Simulation summary

| compound | space group | case | theory | remark | result |
|---|---|---|---|---|---|
| TiSi | Pnma | Ni on Si's site | r2SCAN | - | relaxation volume (192-site supercell) -0.1 Å³; distance from the defect atom to the nearest Si atom 2.26 Å; displacement of the Ni defect atom from the center of its site 0.09 Å; Bader charge of the Ni defect atom -1.39 e |
| a free-standing (112) film of 8 cation layers cut from tetragonal (P42/nmc) HfO2 | - | indexed on a 3.6 × 3.6 × 5.2 Å cell, with 4 H2O taken up on each face per 36 Å² cell | r²SCAN+rVV10 | not checked against measurements; it may have no barrier to the lower form; only metastable | mean bond length in cation layer 1 (counted from the surface, mean of both faces) 2.081 Å; mean bond length in cation layer 2 (counted from the surface, mean of both faces) 2.118 Å; mean bond length in cation layer 3 (counted from the surface, mean of both faces) 2.131 Å; mean bond length in cation layer 4 (counted from the surface, mean of both faces) 2.123 Å |
| gas-phase dissociative ionization e⁻ + SiMe2(SMe) → SiMe(SMe)⁺ + CH3 + 2 e⁻ | - | - | B2GP-PLYP-D3(BJ)//ωB97X-D3(BJ) | not checked against measurements | thermochemical threshold energy at 0 K 9.98 eV |
| wurtzite aluminium nitride | - | point defect Sb_{Al}, neutral | PBEsol | - | on-site force constant of Sb (softest direction) 16.9 eV/Å²; on-site force constant of Sb (intermediate direction) 17.7 eV/Å²; on-site force constant of Sb (stiffest direction) 17.7 eV/Å² |
| gaseous CHF2O | - | name: difluoromethoxy radical | binary-encounter-Bethe (BEB) theory on Hartree-Fock orbitals with an ωB97M-V threshold | not checked against measurements | total electron-impact ionization cross section at 200 eV 4.49 Å²; total electron-impact ionization cross section at 500 eV 3.00 Å²; total electron-impact ionization cross section at 1000 eV 1.92 Å² |
| bare NiSi(010), in the setting Pnma, whose b is the shortest axis | - | surface Ni atom (bonded to 6 Si, and to N of the adsorbate; 1.7 Å below the adsorbate-free surface's top heavy atom) beside adsorbed atomic N, coverage 0.89 per nm² | r²SCAN+rVV10 | the thin slab distorts; the surface is metastable, as it has a lower form | shortest bond length Ni-Si 2.24 Å; longest bond length Ni-Si 2.58 Å; bond length Ni-N (to the adsorbate) 2.26 Å |
| single Cr adatom on a free-standing pristine InSe monolayer | - | - | RPBE on r²SCAN+rVV10 geometries | the same calculation in r2SCAN+rVV10 missed its lab check | binding energy (at its deepest site, against the free atom, positive if bound) 1.11 eV |
| neutral Hf atom interacting with a neutral Pb atom in vacuum | - | lowest electronic state found, positive if the Pb end is positive | scalar-relativistic r²SCAN | - | dipole moment (0.45 Å apart) -2.51 D; dipole moment (0.5 Å apart) -2.36 D; dipole moment (0.6 Å apart) -5.45 D; dipole moment (0.7 Å apart) -6.29 D; dipole moment (0.8 Å apart) -5.58 D; dipole moment (0.9 Å apart) -5.55 D |
| the reaction MoO(OH)Cl2* → Mo(OH)Cl2* + O* on Mo/N-terminated β-Mo2N(001) | - | - | harmonic transition-state theory on rev-vdW-DF2 | this method missed its lab check on barriers; the program warned about an electronic state | log10 of the forward rate constant in s⁻¹ (200 °C) -4.0; log10 of the forward rate constant in s⁻¹ (300 °C) -0.9; log10 of the forward rate constant in s⁻¹ (400 °C) 1.3; log10 of the backward rate constant in s⁻¹ (300 °C, per site at unit coverages) 7.5 |
| Al(Me-amd)Cl* → AlCl* + Me-amd* on the Al/Ir-terminated IrAl(110) surface | - | Me-amd: N,N'-dimethylacetamidinate | rev-vdW-DF2 | this method puts whole depositions too far uphill | reaction energy (each species adsorbed separately) 0.16 eV |
| rutile GeO2 | P42/mnm | Ni on Ge's site, in its lowest form at each charge | r2SCAN | not checked against measurements | lowest principal value of the elastic dipole (positive if it expands the crystal) (charge 0) -3.5 eV; middle principal value of the elastic dipole (positive if it expands the crystal) (charge 0) -2.1 eV; highest principal value of the elastic dipole (positive if it expands the crystal) (charge 0) -2.1 eV |
| amorphous multicomponent oxide with In, Ga and Zn cations in a mole ratio of 4:2:3 | - | Zn atom (bonded to 4 O; to 5 O without the defect; 3.47 Å from the defect) at an O vacancy holding two H (charge 0; as two H on metals; the missing O was bonded to 4 In; nearest metals In at 2.1 Å, In at 2.2 Å, In at 2.6 Å, In at 2.6 Å and In at 3.3 Å) | r2SCAN | not checked against measurements; a learned potential made the glass; with the core hole its sign may differ | initial-state Zn 1s binding-energy shift (relative to its element's mean in the defect-free film) -0.21 eV; initial-state Zn 1s binding-energy shift (relative to the same atom without the defect) 0.17 eV |
| NH3 adsorbed on bare rutile TiO2(110) | - | coverage 0.87 per nm², intact | HSE06-D3//r²SCAN+rVV10 | depends on the slab's thickness | adsorption energy (negative if bound) -1.43 eV |
| Co(cyclo-CCHCHCHCH)* → Co* + cyclo-CCHCHCHCH* on Co(0001) | - | - | RPBE//rev-vdW-DF2 | this method puts whole depositions too far uphill | reaction energy (each species adsorbed separately) 0.57 eV |
| ionization of [Ga(C6H5O7)(H2O)3] in water to its conjugate base [Ga(C6H5O7)(OH)(H2O)2]⁻ and H⁺ | - | ligand, in any protonation state: citrate | ωB97M-V/C-PCM//B3LYP-D4 with no outer waters and a literature proton hydration energy | the same calculation in ωB97M-V/SMD missed its lab check | pKa at 25 °C -1.2 |
| Ge vacancy near the pseudomorphic Si0.75Ge0.25/Si(001) interface | - | 2.1 Å into the Si0.75Ge0.25 from interface 1, at a site bonded to 4 Si | HSE06 | one site in one model; a nearby site is lower; a lower state of another sort isn't counted; this method missed its lab check | vertical level above valence band of Si0.75Ge0.25 (charge 0 to -1) 0.70 eV; relaxation energy after the vertical transition (charge 0 to -1) 0.20 eV; vertical level above valence band of Si0.75Ge0.25 (charge -1 to 0) 0.19 eV; relaxation energy after the vertical transition (charge -1 to 0) 0.31 eV; mass-weighted displacement ΔQ between the charge states (0/-1) 7.0 amu^½ Å |
| metathesis reaction NbCl5 + SiH2I2 → NbCl4I + SiH2ClI in the gas phase | - | - | CCSD(T)//ωB97X-D3(BJ) | not checked against measurements | reaction enthalpy at 298 K -11.8 kJ/mol |
| uncovered (111) face of CoSi2 with a terminal silicon–cobalt–silicon trilayer | - | surface Co atom (bonded to 7 Si, and to Br of the adsorbate; 0.5 Å below the adsorbate-free surface's top heavy atom) beside adsorbed atomic Br, coverage 0.91 per nm² | RPBE ΔSCF on r²SCAN+rVV10 geometries | its lab check passed, but had no case like this | core-level Co 2p3/2 binding-energy shift (relative to the substrate's own line) -0.33 eV |
| rock salt Al0.83Sc0.17N with compensating vacancies on 2.08% of the cation sites and compensating vacancies on 2.08% of the N sites | - | stress-free, one quasi-random Al39Sc8N47 cell | r2SCAN | the same calculation in r2SCAN+rVV10 missed its lab check | energy relative to the wurtzite phase 196.6 meV per formula unit |
| monoclinic ZrO2(-111), hydroxylated (4.5 bridging OH per nm²) | - | reaction O-H* + MoCl5 → O-MoCl4* + HCl at a full inhibitor layer of aniline (bound by aniline + OH* → C6H6N* + H2O; 2.3 per nm²), 1.33 nm² cell | optB88-vdW//r²SCAN+rVV10 | not checked against measurements; the separated products may be too high | reaction energy (from the separated reactants to the separated products) -0.77 eV |
| gaseous RhCl3 | - | name: rhodium trichloride | ωB97M-V without VV10//ωB97X-D3(BJ) | a ground state's spin is unsure | dipole moment 2.26 D |
| wurtzite GaN with Ca on 16.7% of the cation sites and Si on 16.7% of the cation sites | - | stress-free, one quasi-random Ga32Ca8Si8N48 cell | r²SCAN+rVV10 | - | density 5.064 g/cm³; effective polar phonon frequency (perpendicular to c) 512 cm-1; effective polar phonon frequency (along c) 479 cm-1 |
| amorphous multicomponent oxide with In, Ga and Zn cations in a mole ratio of 1:3:6 | - | H atom (neighbours Ga at 1.59 Å (which has 3 O); nearest O at 2.70 and 2.84 Å) at an O vacancy holding two H (charge +2; as one H on metal and a hydroxyl; the missing O was bonded to 1 Ga and 3 Zn; nearest metals Ga at 1.8 Å, Zn at 2.1 Å, Zn at 2.3 Å, Zn at 2.8 Å and Zn at 3.3 Å) | r2SCAN | such values missed their lab check, which had only other elements; a learned potential made the glass; the structure isn't a minimum in HSE06 | quadrupole coupling C_Q of ²H 0.067 MHz; field-gradient asymmetry η 0.03 |
| amorphous indium gallium oxide (1:1 In:Ga) with one O replaced by N | - | at an O site originally bonded to Ga at 1.89 Å, Ga at 1.92 Å, In at 2.16 Å, Ga at 2.20 Å | HISS | a learned potential made the glass; not checked against measurements, and a related check on crystals missed; a single hole may be bound too weakly; one site in one model | transition level below conduction band (0/-1) 1.38 eV; transition level above valence band (0/-1) 2.41 eV |
| clean molybdenum (110) versus OH-terminated amorphous SiO2 (4.1 OH/nm²) | - | initial uptake of MoOCl4 with no inhibitor, precursor at 10 Pa | transition-state theory on r²SCAN+rVV10 (no better than guessing on published processes) | this method missed its lab check on sticking probabilities; first steps on ideal surfaces, not a film's selectivity; one patch of a glass that a learned potential made; the slab has a lower form; this approach missed its lab check on selectivity; uptake on Mo(110) may be too high | log10 of the uptake rate on Mo(110) over that on SiO2 (250 °C) 1.2; log10 of the uptake rate on Mo(110) over that on SiO2 (400 °C) 1.8; log10 of the uptake rate on Mo(110) over that on SiO2 (550 °C) 2.3 |
| gas-phase reaction Al(CH2CHCH2)(N(CH3)2)2 → Al(N(CH3)2) + CH3N(CH3)CH2CHCH2 | - | - | r²SCAN-D4//PBE0-D3(BJ) | the same calculation in ωB97M-V missed its lab check on main-group barriers; the saddle lies below the separated products | activation enthalpy at 298 K (one step) 157.5 kJ/mol |
| individual Cr atom on a free-standing 1H-MoS2 membrane with a hole of one Mo atom and the six S atoms bonded to it | - | - | RPBE on r²SCAN+rVV10 geometries | the same calculation in r2SCAN+rVV10 missed its lab check; the empty opening is metastable | binding energy (at its deepest site, against the free atom, positive if bound) 4.69 eV; energy relative to an adatom on the pristine sheet (at its deepest site) -3.85 eV |
| amorphous In-Ga-Zn oxide (In:Ga:Zn = 3:1:1) | - | O atom (bonded to 3 In and 1 Zn; 3.24 Å from the defect) at an O vacancy holding one H (charge +1; as H on metal; the missing O was bonded to 1 In and 3 Zn; nearest metals Zn at 2.0 Å, Zn at 2.1 Å, Zn at 2.4 Å, In at 2.5 Å and In at 3.0 Å) | r2SCAN | such values missed their lab check; a learned potential made the glass | quadrupole coupling C_Q of ¹⁷O -2.06 MHz; field-gradient asymmetry η 0.31 |
| clean β-Si3N4(0001) surface | - | N atom (bonded to 2 C and Hf) of intact adsorbed Hf(NMe2)4, coverage 0.67 per nm² | r²SCAN+rVV10 | the surface is metastable, as it has a lower form; partly dissociated, with a bond stretched by over 18% | bond length N-C 1.45 Å; bond length N-Hf 2.11 Å; height above the adsorbate-free surface's top heavy atom 3.2 Å |
| thermal ALD of Mo on Mo(321) from Mo((CH3)3CN)2(N(CH3)2)2, then O3, then H2 | - | doses: 10 Pa for 2 s then 100 Pa for 10 s then 100 Pa for 10 s, with 5 s purges | a mean-field microkinetic model on optB88-vdW//rev-vdW-DF2 (worse than guessing on published processes) | this model missed its lab check; every site acts as a step edge in the model; the model has no sink for the precursor's carbon, so any that stays limits growth; no sign that the precursor is stable; saturation is unsure, as dense layers rebuild the surface | highest temperature of the ALD window (scanned from 50 to 400 °C) 400 °C |
| second intermediate in the aqueous cleavage of the Si-Sn bond of SiH3-SnH3 (a cluster model of SiGeSn) by F⁻ | - | 3 further explicit waters, etchant at 1 mol/L, associative path; at this point: with the bond broken and a new group on the center | ωB97M-V/SMD//B3LYP-D4 | - | Si-Sn Wiberg bond order (bond to the leaving group) 0.11; intrinsic atomic orbital charge on the central Si 0.94 e; intrinsic atomic orbital charge on the leaving Sn 0.04 e; Si-F Wiberg bond order (new bond) 0.46 |
| gas-phase reaction InEtCl2 → InCl2 + Et | - | - | a collision-limit estimate on r²SCAN-D4//PBE0-D3(BJ) | not checked against measurements | log10 of an upper bound on the high-pressure rate constant in s⁻¹ (200 °C) -4.5; log10 of an upper bound on the high-pressure rate constant in s⁻¹ (300 °C) -0.4; log10 of an upper bound on the high-pressure rate constant in s⁻¹ (400 °C) 2.6 |